DFT results

HSE06 with r²SCAN's spin-orbit shift run on 1L-PtTe₂/1L-PdSe₂ finished: calculated band gap of PdSe₂ = 2.25 eV, calculated band gap of PtTe₂ = 0.646 eV
HSE06 with spin–orbit coupling run on interface of AlGaN (18.75% Al) with AlGaN (37.5% Al) (substrate: Al₀.₁₈₇₅Ga₀.₈₁₂₅N(101̄0)) (remark: this method failed a lab check: barrier for holes) finished: valence band offset (Al₀.₁₈₇₅Ga₀.₈₁₂₅N relative to Al₀.₃₇₅Ga₀.₆₂₅N) = 0.140 eV
r²SCAN+rVV10 with HSE06 band edges run on P-4m2 InGaAs2(100) [zincblende (110)] on C2/m AlWO4(20-1) finished: valence band offset (InGaAs₂ relative to AlWO₄) = 1.99 eV, conduction band offset (InGaAs₂ relative to AlWO₄) = 0.221 eV
r²SCAN+rVV10 run on Pd(111) on CaF2(111) (fluorite structure) finished: metal–substrate distance = 2.44 Å